Simulation summary

crystal, space group, case, functional, remark, frequency of the lowest Γ-point optical mode (negative values denote imaginary frequencies) [cm^-1]
K2Li4BiSb, No. 25, "uniaxial strain ∥ [001]: -2.25%, transverse dimensions constant", r²SCAN, -, 65.30
Y2AgSn, No. 225, -, PET-OMat-S (machine-learned potential), -, 71.87
monoclinic In2Ge2O7, -, -, HSE, doubtful: the result may have an error that comes from the set-up or the analysis, 44.53
Mg6Ga3Si2Ge, No. 5, -, GGA-PBEsol, -, 74.46
SrOs2O6, No. 162, "+1.5% biaxial strain in (0001), no Poisson relaxation", DFT-LDA, -, 104.5
NiCuIn4, P4/mmm, on the lattice of NiAgIn4, HSE, -, 59.89
InAl2GaAsBi3, Pm, -, r²SCAN, -, 20.89
ZrAuCu4, No. 216, -, EAM (force field), -, 77.12